DFT results

bond-breaking step that turns adsorbed SiH2CH2CHCH2 into adsorbed SiHCH2CHCH2 plus hydrogen adatom on Ni/Si-terminated NiSi(111) by rev-vdW-DF2 (remark: the barrier may be too low, as DFT didn't follow the whole path) => length of the breaking Si-H bond in the transition state 2.33 Å, ν‡ (magnitude of the imaginary frequency, fixed slab) 538 cm⁻¹, q_ads(TS), net Bader charge -1.03 e, ZPE correction to the forward barrier -0.08 eV
ZnInGaO4 in R3m, Mg on Ga's site, ordered model, charge -1, no free-carrier scattering, 1e20 defects/cm³, averaged over directions by PBEsol (partly with r2SCAN force constants) + T-matrix and Boltzmann transport (remark: the same calculation in r2SCAN missed its lab check on dopants that give free carriers; the defect's scattering is probably a little low; the real, disordered material conducts heat much less well) => κ_lat(200 K) 38.2 W/m·K, κ_lat(400 K) 15.7 W/m·K, κ_lat(600 K) 9.80 W/m·K
alpha-quartz SiO2 in P3221, B on Si's site next to a vacancy of O, charge 0, spin 1/2, about C1 symmetry, nucleus: O with 2 Si at 1.61 to 1.63 Å, 1.63 Å from the atom with the most spin by hybrid DFT (HSE06) => oxygen-17 hyperfine interaction tensor eigenvalue closest to zero -37.7 MHz, ¹⁷O principal hyperfine coupling constant (middle by magnitude) -38.8 MHz, principal component of A(¹⁷O) with the largest absolute value -76.2 MHz, core-polarization contribution to the ¹⁷O isotropic hyperfine coupling constant 9.28 MHz
4H-SiC in P63mc, Zn on C's site, 4H polytype, hexagonal (h) C site, charge +1, 3 unpaired electrons, no free-carrier scattering, 1e20 defects/cm³, averaged over directions by PBEsol (partly with r2SCAN force constants) + T-matrix and Boltzmann transport (remark: the same calculation in r2SCAN missed its lab check on dopants that give free carriers; the defect's scattering is probably a little low; leaves out scattering by the defect's spin or reorientation; from a small supercell, whose images affect the defect strongly) => lattice thermal conductivity at 300 K with defect scattering from force-constant changes only 208 W/m·K
alpha-Al2O3 in R-3c, F on O's site next to interstitial H, in its lowest form at each charge by DFT (r2SCAN) (remark: not checked against measurements) => relaxation volume in charge state -2 with the Fermi level at the valence band maximum 14.7 Å^3, relaxation volume at charge -2, Fermi level at the bottom of the conduction band -1.2 Å^3, formation energy shift per percent of tensile biaxial (001) strain, q = -2, at EF = EV -676 meV/%, strain derivative of the defect formation energy for uniaxial stress along [100] (tensile strain positive), charge state -2, EF at the VBM, minimum over defect orientations -339 meV/%, upper limit over orientations of the formation energy vs. tensile strain slope, uniaxial stress along [100], charge -2, Fermi energy at the valence band edge -106 meV/%
amorphous In-Zn-O with In:Zn = 1:2, O atom (neighbours Zn at 1.96 Å (which has 4 O), Zn at 1.97 Å (4 O), Zn at 2.01 Å (4 O), Zn at 2.02 Å (4 O); 2.6 Å from the defect) at interstitial H (charge 0; as H on metal; nearest metals Zn at 1.7 Å, In at 2.4 Å, Zn at 2.8 Å, In at 2.9 Å and Zn at 3.1 Å) by LAK on r2SCAN geometries (remark: a learned potential made the glass; the structure isn't a minimum in HSE06; this form is never the stable one in HSE06) => ¹⁷O isotropic hyperfine coupling constant -28.3 MHz, oxygen-17 principal hyperfine parameter A of smallest magnitude -12.4 MHz, intermediate-magnitude ¹⁷O A-tensor principal component -12.5 MHz, principal value of A(¹⁷O) with the largest magnitude -60.0 MHz
HfO2(-111) (monoclinic, hydroxylated, 2.3 terminal OH nm⁻² + 2.3 bridging OH nm⁻²), C atom (bonded to H, 2 C and Ru, and to Hf of the surface) of intact adsorbed RuCp2, 0.76 nm⁻² coverage by r2SCAN ΔSCF on r2SCAN+rVV10 geometries (remark: its lab check passed, but had no case like this) => C 1s XPS peak position on a binding-energy scale zeroed at the adsorbate-free surface's vacuum level and calibrated with one measured line 289.70 eV
WC-type TaN, B dopant on a N site (B_N) by DFT (PBEsol) (remark: not checked against measurements) => trace of the relaxation volume tensor 3.3 Å^3, dE_f/dε for biaxial strain in the (001) plane, tension positive -151 meV/%, ∂E_form/∂ε for [100] uniaxial loading with free lateral relaxation, tensile strain positive -53 meV/%
amorphous In-Ga-O with In:Ga = 1:2, O atom (bonded to 2 In and 1 Ga at 1.86 to 2.18 Å), undefected host, quenched structure no. 2 by r2SCAN with semicore states (remark: such values missed their lab check; a learned potential made the glass) => ¹⁷O quadrupole coupling constant (C_Q) 5.33 MHz
organosilicate glass (SiCOH) with two methyl groups to three Si (modelled as Si27C18O45H54), reaction Si-O + CH3OH → Si-OCH3 + H-O of one molecule with one Si-O bond, at one 1.63 Å bond picked for a low transition state and for a low product, with the attacked Si bonded to 4 O, and the leaving O to 2 Si at an angle of 126° to the bond, in the product by r2SCAN+rVV10 (remark: the glass is a bond-switching model) => q_Bader(attacked Si) 3.25 e, q_Bader(leaving O) -1.46 e, Bader charge of the oxygen from the molecule -1.40 e, AIM charge on the hydrogen atom being transferred 0.65 e
amorphous In-Ga-Zn oxide (In:Ga:Zn = 1:3:2), In atom (neighbours O at 2.01, 2.12, 2.17 and 2.59 Å; H at 1.69 Å; nearest metal Ga at 3.07 Å; 1.7 Å from the defect) at an O vacancy holding two H (charge 0; as two H on metals; the missing O was bonded to 2 In and 1 Ga; nearest metals In at 1.8 Å, Ga at 1.8 Å, In at 2.3 Å, Ga at 3.1 Å and Ga at 3.2 Å) by LAK ΔSCF on r2SCAN geometries (remark: not checked against measurements; a learned potential made the glass) => EB(In 3d) − ⟨EB(In 3d, defect-free film)⟩ 0.25 eV
gas-phase reaction TeHCl → TeCl + H by ωB97M(2)//PBE0-D3(BJ) (remark: spin-orbit coupling is treated only roughly) => reaction enthalpy for bond cleavage at 298 K 255.8 kJ mol⁻¹
clean Co(0001) surface, bis(ethylcyclopentadienyl)ruthenium adsorbed on a full inhibitor layer of acetic acid (bound by AcOH → C2H3O2* + ½ H2; 6.8 per nm²), less one molecule per cell,, 1.47 nm² surface unit cell by r2SCAN+rVV10 (remark: not checked against measurements) => molecular adsorption energy, E(surface + molecule) − E(surface) − E(molecule) -0.38 eV
β-Si3N4(0001) functionalized with NH2 at 6.0/nm² and NH at 6.0/nm², band of the rock of NH2 bonded to Si (the 3rd highest in wavenumber of 3 such; one mode per cell) at the reacting site after the step N-H* + Hf(NMe2)4 → N-Hf(NMe2)3* + HNMe2, 1.5 nm² supercell by rev-vdW-DF2 (remark: such values missed their lab check in r2SCAN+rVV10; the product may have lower forms; less sure, as it couples to atoms that were held) => wave number (harmonic) 792 cm⁻¹
RuAl intermetallic in Pm-3m, Ni substituting for Al at the unstable stacking fault for [001] slip on the (110) plane by PBEsol on r2SCAN geometries (remark: not checked against measurements; the reference site may not be converged; this method finds another magnetic state; the straight path's top, though a path that relaxes sideways is lower) => E_seg at the site nearest the fault plane, negative for binding 0.602 eV, segregation energy at the lowest-energy site near the fault (negative = bound) 0.001 eV
gas-phase reaction Ge(OiPr)4 + H2S → Ge(OiPr)3(SH) + iPrOH by PBE0-D3(BJ) => magnitude of the imaginary frequency at the transition state 387 cm⁻¹, S-H distance of the breaking bond at the TS 1.703 Å, Ge-O distance of the breaking bond at the TS 1.870 Å, transition-state O-H bond length (bond being formed) 1.133 Å, transition-state Ge-S bond length (bond being formed) 2.906 Å
EI fragmentation Ru(CO)5 + e⁻ → [CO]⁺ + Ru(CO)4 + 2e⁻ (gas phase) by ωB97M-V//ωB97X-D3(BJ) (remark: not checked against measurements) => reaction threshold energy from thermochemistry at 0 K 15.50 eV
ZrO2:Ca (Pca2₁, 3.12% cation-site substitution, 1.56% of O sites vacant for charge balance), (001) film, 0% biaxial strain, Zr31CaO63 SQS cell, homogeneous polarization switching via the tetragonal phase by DFT-LDA (remark: the same calculation in r2SCAN+rVV10 missed its lab check; real films switch at far lower fields) => ideal coercive field from the steepest point of the switching energy profile, forward 7.7 MV/cm, intrinsic coercive field for backward switching, from the steepest slope of the energy path 5.7 MV/cm
rutile TiO2, (001) film strained 50% of the way to the lattice of MoO2, space group I-4 by DFT-LDA (remark: not checked against measurements) => elastic strain energy relative to the stress-free state 56.1 meV per formula unit, mean in-plane stress (positive for tension) 9.1 GPa, applied biaxial strain (positive for tension) 2.89 %
a-In–Ga–Zn–O with cation ratio In:Ga:Zn = 2:1:2, Ga atom (bonded to 4 O at 1.78 to 1.90 Å), undefected host, quenched structure no. 2 by HSE06 on r2SCAN geometries (remark: such values missed their lab check; a learned potential made the glass) => ⁷¹Ga QCC (C_Q) -24.8 MHz
amorphous Ga2O3, Ga atom (neighbours O at 1.87, 1.91, 1.91 and 2.01 Å; H at 1.72 Å; nearest metal Ga at 2.86 Å; 1.72 Å from the defect) at an O vacancy holding one H (charge -1; as H on metal; the missing O was bonded to 3 Ga; nearest metals Ga at 1.8 Å, Ga at 1.9 Å, Ga at 2.4 Å, Ga at 3.3 Å and Ga at 3.6 Å) by HSE06 on r2SCAN geometries (remark: such values missed their lab check; a learned potential made the glass; metals trap two of the electrons, and in HSE06 such forms are almost never as stable as charge +1) => ⁷¹Ga QCC (C_Q) -15.8 MHz, electric-field-gradient (EFG) asymmetry η 0.84
gas-phase reaction Al(NMe2)2(OH) → Al(NMe2)(OH) + NMe2 by PBE0-D3(BJ) (remark: not checked against measurements) => reaction enthalpy for bond cleavage at 298 K 355.5 kJ mol⁻¹, reaction entropy change at 298 K, 1 bar 187 J/(mol K)
elementary step CF3* + * → CF2* + F* on Ru(0001) by r2SCAN+rVV10//rev-vdW-DF2 (remark: the same calculation in rev-vdW-DF2 missed its lab check) => ETS − EIS, with the adsorbed reactant as initial state 0.12 eV
gas-phase reaction Ta((CH3)3CN)(N(CH3)2)3 → TaH((CH3)3CN)(N(CH3)2)2 + CH3NCH2 by ωB97M(2)//PBE0-D3(BJ) (remark: the same calculation in ωB97M-V missed its lab check on main-group barriers; the saddle lies below the separated products) => single-step activation enthalpy at 298 K 182.8 kJ mol⁻¹
gaseous TaCl4(NSi2H6)⁺, doublet, cation of: tetrachloro(disilylamido)tantalum by ωB97X-D3(BJ) => stockholder (Hirshfeld) charge on Ta 0.64 e, least positive Hirshfeld partial charge among the chlorine atoms -0.03 e, most positive chlorine Hirshfeld atomic charge 0.02 e, Hirshfeld charge on the disilylamido ligand 0.43 e, Hirshfeld spin on Ta -0.01, lowest spin population on an individual chlorine atom from Hirshfeld analysis -0.01
barium copper arsenide (BaCu6As2) in P4/mmm, r²SCAN geometry by r2SCAN + Boltzmann transport with a constant mean free path (remark: this method missed its lab check) => apparent carrier conc. n_Hall at 295 K (from magnitude of avg. RH) 1.88 ×10²² cm⁻³, μ_Hall/ℓ (T = 295 K, MFP ℓ in nm) 1.93 cm²/(V s)
regular Al-O bond near the interface of amorphous Al2O3 on β-Ga2O3(-201), 1.7 Å into the amorphous Al2O3 from interface 1, total charge 0, reaction: among the atoms of Al-O + H2, a step that breaks Al-O and forms Al-H by HSE06 + transition-state theory with a kT/h prefactor (remark: one path at one site in one model; a more direct path may be much lower; an end point may not be fully relaxed; not checked against measurements) => log10 kr (s⁻¹, ZPE-corrected, T = 125 °C) 8.8, log10 kr (s⁻¹, ZPE-corrected, T = 400 °C) 10.7
a shorted capacitor of polar (Pca21) Hf0.5Zr0.5O2 (001) between Mo(110) electrodes, 8 cation planes thick, ordered alloy, bcc Mo strained to fit the film, abrupt single-domain model, polarization counted from cubic fluorite, with 1/2 F added for each outermost cation at its top interface, polarized away from the top interface, at the interface that the polarization points away from by r2SCAN+rVV10 (remark: not checked against measurements) => number of contacts per unit area between film Zr and electrode Mo atoms 11.4 per nm², min. contact length (film Zr to electrode Mo) 3.16 Å, avg. contact length, film Zr to electrode Mo 3.57 Å, number of contacts per unit area between film Hf and electrode Mo atoms 10.1 per nm², min. contact length (film Hf to electrode Mo) 3.25 Å, avg. contact length, film Hf to electrode Mo 3.55 Å
polar orthorhombic (Pca21) HfO2 with Sc on 6.25% of the cation sites and compensating vacancies on 1.56% of the O sites, (001) film at +2% biaxial strain, one quasi-random Hf30Sc2O63 cell, single domain, axis 1 the long one and 3 along the polarization as counted from fluorite by r2SCAN+rVV10 (remark: not checked against measurements) => piezoelectric charge constant d33,f of a clamped film, perpendicular to the film plane -5.10 pm/V
an isolated pair of neutral Ga and Rb atoms, lowest electronic state found, spin-unrestricted by scalar-relativistic r2SCAN => ⟨S²⟩(R = 0.25 Å) 2.00, ⟨S²⟩(R = 0.3 Å) 0.00, ⟨S²⟩(R = 0.35 Å) 0.00, ⟨S²⟩(R = 0.4 Å) 0.00, ⟨S²⟩(R = 0.45 Å) 0.00, ⟨S²⟩(R = 0.5 Å) 0.00
the gas-phase dissociative electron attachment e⁻ + MnBr(CO)3 → MnBr(CO)2⁻ + CO by PBE0-D3(BJ)//ωB97X-D3(BJ) (remark: not checked against measurements; the double hybrid and the other functionals disagree; a ground state's spin is unsure) => reaction threshold energy from thermochemistry at 0 K -1.06 eV
ZnMe2 adsorbed on Ir(111), with a quarter layer of O in fcc hollows (2×2), coverage 0.98 per nm², reacted: split into ZnCH3 (on Ir) and CH3 (on Ir), 1 Zn-C bond opened by rev-vdW-DF2 => shortest bond from adsorbate C to surface Ir 2.12 Å